Calculated properties

compound & symmetry & case & method & remark & result \\
\hline
Ca3GeN & Pm-3m & - & OFR2 & - & density of states within about 0.4 eV of the Fermi energy 0.675 states/eV per atom \\
RuMn3S6 & R-3 & neutral Mn vacancy (site 2 of 2), 30-atom cell & HSE06 & not the ground state & density of states within about 0.4 eV of the Fermi energy 0.264 states/eV per atom; degree of spin polarisation around E$_{F}$ 77.17 %; M$_{tot}$ per cell 26 Bohr magnetons; largest atomic spin magnetic moment 3.623 Bohr magnetons \\
tetragonal WPd$_{2}$Ag & P4/mmm & Au$_{Ag}$, Au doping level: 12.5% & r2SCAN+SOC & - & density of states within about 0.4 eV of the Fermi energy 0.523 states/eV per atom \\
NbW3Mo8 & Cmmm & - & r2SCAN+D3(BJ)-ATM+SOC & - & density of states within about 0.4 eV of the Fermi energy 0.520 states/eV per atom \\
hexagonal Zr$_{5}$Pb$_{3}$S & P6$_{3}$/mcm & B$_{S}$, 1 of 4 replaced & r2SCAN & - & density of states within about 0.4 eV of the Fermi energy 0.505 states/eV per atom \\
LaNi2Ag3 & P6/mmm & Mn substituting for Ni, 1 in 12 & vdW-DF2 & - & density of states within about 0.4 eV of the Fermi energy 0.563 states/eV per atom; degree of spin polarisation around E$_{F}$ -11.35 %; M$_{tot}$ per cell 3.723 Bohr magnetons; largest atomic spin magnetic moment 3.613 Bohr magnetons \\
monoclinic Ta$_{2}$Pd$_{4}$Hg$_{3}$ & C2/m & - & r2SCAN & - & density of states within about 0.4 eV of the Fermi energy 0.623 states/eV per atom \\
triclinic Sc$_{8}$CuC$_{4}$ & P$\bar{1}$ & Mg$_{Sc}$ (site 1 of 2), 1 of 16 replaced & GAM & - & density of states within about 0.4 eV of the Fermi energy 0.765 states/eV per atom \\
tetragonal CoNi$_{3}$Cu$_{4}$ & P4mm & Cd$_{Cu}$ (site 2 of 3), 1 of 16 replaced & vdW-DF-cx & - & density of states within about 0.4 eV of the Fermi energy 0.892 states/eV per atom; degree of spin polarisation around E$_{F}$ -54.87 %; M$_{tot}$ per cell 12.44 Bohr magnetons; largest atomic spin magnetic moment 1.590 Bohr magnetons \\
tetragonal Sc$_{2}$Te & I4/mmm & H$_{i}$[0], 30 atoms/cell & PBEsol & - & density of states within about 0.4 eV of the Fermi energy 0.871 states/eV per atom \\
tetragonal Ag$_{3}$CuZn$_{12}$ & P4/mmm & - & HISS & - & density of states within about 0.4 eV of the Fermi energy 0.224 states/eV per atom \\
skutterudite ThPt$_{4}$Ge$_{12}$ & - & - & HSE06 & - & density of states within about 0.4 eV of the Fermi energy 0.379 states/eV per atom \\
RhGe4 & P3121 & In substituting for Ge (site 1 of 3), 1 in 24 & r2SCAN+SOC & - & density of states within about 0.4 eV of the Fermi energy 0.246 states/eV per atom \\
tetragonal SrAg$_{4}$ & I4/mmm & V$_{Ag}$[0] (5-fold site), 25 atoms/cell & HISS & - & density of states within about 0.4 eV of the Fermi energy 0.294 states/eV per atom \\
trigonal Co$_{2}$AlSi$_{2}$ & P$\bar{3}$m1 & Ge$_{Al}$, 1 of 9 replaced & HSE06 & - & density of states within about 0.4 eV of the Fermi energy 0.223 states/eV per atom \\
cubic ZrAgZn$_{2}$ & Fm$\bar{3}$m & Mg$_{Zn}$, 1 of 16 replaced & BLYP & - & density of states within about 0.4 eV of the Fermi energy 0.441 states/eV per atom \\
trigonal HfZr$_{3}$Sb$_{2}$P$_{2}$ & P3m1 & Br$_{P}$ (next to 3 Hf and 3 Zr), 1 of 8 replaced & PBEsol & - & density of states within about 0.4 eV of the Fermi energy 0.293 states/eV per atom \\
Sc5ZrSb6 & C2/m & - & N12 & - & density of states within about 0.4 eV of the Fermi energy 0.332 states/eV per atom \\
orthorhombic Ca$_{7}$Sn$_{2}$GeN$_{2}$ & Cmmm & V$_{Ca}$[0] (site 3 of 4), 24 atoms/cell & r2SCAN+SOC & - & density of states within about 0.4 eV of the Fermi energy 0.398 states/eV per atom \\
hexagonal Zr$_{5}$AlSb$_{3}$ & P6$_{3}$/mcm & Hg$_{Al}$, 1 of 4 replaced & HSE06 & - & density of states within about 0.4 eV of the Fermi energy 0.380 states/eV per atom \\
cubic HfFe$_{4}$Pd & F$\bar{4}$3m & Pd$_{Hf}$[0], 24 atoms/cell & HSE06 & - & density of states within about 0.4 eV of the Fermi energy 0.482 states/eV per atom; degree of spin polarisation around E$_{F}$ -45.07 %; M$_{tot}$ per cell 43.43 Bohr magnetons; largest atomic spin magnetic moment 3.016 Bohr magnetons \\
Ca2AgGa3Al4 & C222 & Ge substituting for Ga (4-fold site), 1 in 9 & r2SCAN & - & density of states within about 0.4 eV of the Fermi energy 0.245 states/eV per atom \\
famatinite (Cu$_{3}$SbS$_{4}$) & - & Bi$_{S}$, 1 of 16 replaced & r2SCAN-L & - & density of states within about 0.4 eV of the Fermi energy 0.363 states/eV per atom \\
NiCu3Ag3Zn & Amm2 & - & PBEsol & - & density of states within about 0.4 eV of the Fermi energy 0.367 states/eV per atom; enthalpy of mixing ΔH$_{mix}$ from the P4/mmm end members NiCu$_{6}$Zn and NiAg$_{6}$Zn 54.36 meV/atom \\